Calculated properties

| Crystal | Space group | System | Functional | Remark | Result |
|---|---|---|---|---|---|
| underdense amorphous InGaZnO₄ of density 5.53 g/cm³ | - | 96 O atoms, quenched structure 1, no defects | LAK on r2SCAN geometries | such values missed their lab check; a learned potential made the glass | mean size of the quadrupole coupling C_Q of ¹⁷O (over all) 3.46 MHz; mean size of the quadrupole coupling C_Q of ¹⁷O (over the 51 bonded to 3 metals) 4.43 MHz; mean size of the quadrupole coupling C_Q of ¹⁷O (over the 45 bonded to 4 metals) 2.37 MHz |
| reaction Ru(dmbd)(CO)3* → Ru(CH3C(CH)C(CH2)CH3)(CO)3* + H* on Ru(0001) precovered with 5.0 O per nm² | - | 1.59 nm² cell, dmbd: 2,3-dimethylbutadiene | optB88-vdW//rev-vdW-DF2 | the same calculation in rev-vdW-DF2 missed its lab check on clean surfaces' barriers; it binds differently on the clean surface | energy of the transition state less that on the clean surface, both relative to the gas 1.44 eV |
| hexagonal La₂O₃ with a bare (0001) surface | - | Cl atom (in ClMoO2; bonded to Mo) of the adsorbed product of the step MoO2Cl2 → MoO2Cl* + Cl*, surface coverage 0.83 nm⁻² | r2SCAN ΔSCF on r2SCAN+rVV10 geometries | not checked against measurements; the product may have lower forms | initial-state part of the Cl 2p3/2 shift (relative to Cl bonded to Mo in gaseous MoO2Cl2) -2.70 eV |
| amorphous In-Zn oxide (In:Zn = 1:2) | - | In atom (bonded to 5 O; 3.91 Å from the defect) (the lower in coupling of 2 such) at an O vacancy (charge 0; the missing O was bonded to 2 In and 3 Zn; nearest metals Zn at 2.0 Å, In at 2.0 Å, Zn at 2.1 Å, In at 2.2 Å and Zn at 2.5 Å) | LAK on r2SCAN geometries | such values missed their lab check, which had only other elements; a learned potential made the glass; it may ionize in a larger cell | quadrupole coupling C_Q of ¹¹⁵In -195 MHz |
| amorphous Ga-Zn oxide (Ga:Zn = 5:1) | - | O atom (bonded to 3 Ga; 3.45 Å from the defect) at interstitial H (charge -1; as a hydroxyl; nearest metals Ga at 2.6 Å, Zn at 2.7 Å, Ga at 3.1 Å, Ga at 3.2 Å and Ga at 3.3 Å) | LAK on r2SCAN geometries | such values missed their lab check; a learned potential made the glass; metals trap two of the electrons, and in HSE06 such forms are almost never as stable as charge +1; includes a lasting rearrangement of the glass | quadrupole coupling C_Q of ¹⁷O 5.11 MHz |
| D024 TiPd3 | P63/mmc | r2SCAN structure | LAK + Boltzmann transport with a constant relaxation time | the same calculation in r2SCAN missed its lab check on Hall coefficients for a constant mean free path | ordinary weak-field Hall coefficient at 295 K (negative if electron-like) (field along a) 20.3 ×10⁻¹⁰ m³/C; ordinary weak-field Hall coefficient at 295 K (negative if electron-like) (field along c) 34.4 ×10⁻¹⁰ m³/C; ordinary weak-field Hall coefficient at 295 K (negative if electron-like) (averaged over directions) 25.0 ×10⁻¹⁰ m³/C |
| gas-phase dissociative electron attachment e⁻ + Sc(OMe)3 → Sc(OMe)2 + OCH3⁻ | - | - | PBE0-D3(BJ)//ωB97X-D3(BJ) | not checked against measurements | thermochemical threshold energy at 0 K 3.28 eV |
| wurtzite AlN | P63mc | O on N's site next to a vacancy of N, charge 0, atom: Al with 2 N at 1.92 to 1.93 Å and 1 O at 2.10 Å, 1.8 Å from the defect | r²SCAN | - | Bader charge of Al (ground state) 1.10 e; change in the Bader charge of Al (from the perfect crystal) -1.30 e |
| niobium trialuminide | I4/mmm | (1 0 0) surface, D022 structure, 15.3 Å slab, relaxed in the 1×1 cell, cut between atomic planes 1.92 Å apart, with Nb and Al outermost on both sides, for the outermost Al atom | r²SCAN | - | outward displacement from the bulk site 0.00 Å; lateral displacement from the bulk site 0.07 Å; Bader charge 0.05 e; shortest Al-Al distance 2.689 Å |
| SiF4 adsorbed on bare Cu(111) | - | coverage 1.14 per nm², intact | rev-vdW-DF2 | the same calculation in r2SCAN+rVV10 missed its lab check | adsorption energy (negative if bound) -0.19 eV |
| a shorted capacitor of tetragonal (P4mm) PbTiO3 (001) between V(001) electrodes | - | 17 cation planes thick, ending in PbO, bcc V strained to fit the film, abrupt single-domain model, planes counted from the interface that the polarization points away from | r2SCAN+rVV10 | not checked against measurements; the electrode is strained by up to 7.9% | mean cation Bader charge in cation plane 1 1.25 e; mean cation Bader charge in cation plane 2 2.28 e; mean cation Bader charge in cation plane 3 1.42 e; mean cation Bader charge in cation plane 4 2.28 e; mean cation Bader charge in cation plane 5 1.42 e; mean cation Bader charge in cation plane 6 2.28 e |
| tetragonal STO | I4/mcm | Va(Sr)-Va(O) associate, charge 0, on the O site with 2 Ti at 1.96 Å and 4 Sr at 2.67 to 2.85 Å | r²SCAN | such values missed their lab check | initial-state O 1s binding-energy shift from the perfect crystal (mean over 4 atoms 3.7 Å from the defect's centre) 0.07 eV; initial-state O 1s binding-energy shift from the perfect crystal (mean over 2 atoms 4.2 Å from the defect's centre) 0.70 eV; initial-state O 1s binding-energy shift from the perfect crystal (one atom 6.1 Å from the defect's centre) 0.20 eV |
| Si(100)-(2×1) with two F atoms per dimer, one at each end | - | C atom (bonded to H and 2 C; one of 3 alike) of intact adsorbed pyridine, surface coverage 0.85 nm⁻² | HSE06 ΔSCF on r2SCAN+rVV10 geometries | not checked against measurements; at best metastable, as a reacted form is lower; less sure, as electrons probably drifted into a level that the hole pulls down | core-level C 1s binding-energy shift (relative to C bonded to H and 2 C in gaseous pyridine, 1.39 and 1.39 Å from its heavy neighbours) 1.09 eV |
| rupture of the Si–O bond of Si(OH)₃-OSiH₃ (a molecular model of SiO₂) on attack by acetic acid in water | - | plus 3 explicit H2O, etchant conc. 1 M, proceeding associatively | r2SCAN-D4/SMD//B3LYP-D4 | this method missed its lab check | Gibbs energy barrier at 25 °C (largest rise from the reactants or any minimum reached first) 73.5 kJ/mol; log10 of the Eyring rate per bond in s⁻¹ (25 °C, 1 mol/L of etchant) -0.1 |
| a single Mo adatom at a B step (with a triangular microfacet) of Ir(111) | - | - | RPBE | the same calculation in r2SCAN+rVV10 missed its lab check on metal adatoms | adsorption energy at the step's foot, from the free atom (negative if bound) -5.421 eV |
| gaseous AgCl | - | - | PBE0-D3(BJ) | - | Ag-Cl distance (centre to ligand) 2.289 Å; intrinsic atomic orbital charge on the central Ag 0.62 e; Bader charge on the central Ag 0.56 e |